Calculated properties

We ran GGA-PBEsol on Sc2Hf2O7 in C2/m and found that its static k value is 14.2.